At the r²SCAN level, an O atom (bonded to 4 In; 2.97 Å from the defect) at an O vacancy holding one H (charge +1; as H on metal; the missing O was bonded to 3 In; nearest metals In at 2.1 Å, In at 2.3 Å, In at 3.1 Å, In at 3.7 Å and In at 3.9 Å) in In2O3 with an amorphous structure (remark: such values missed their lab check; a learned potential made the glass; includes a lasting rearrangement of the glass) shows a NQCC C_Q for ¹⁷O of 2.13 MHz and an electric-field-gradient (EFG) asymmetry η of 0.68.
At the r²SCAN level, an iron-on-aluminum substitution (Fe_Al) in alpha-Al2O3 in R-3c, #167 (spin-polarized, total moment 3 μB at charge state +2 and 2 μB at charge state +1) (remark: this method missed its lab check) shows a trap level Et − Ev (1+/2+) of 0.41 eV and a trap depth Ec − Et (1+/2+) of 6.74 eV.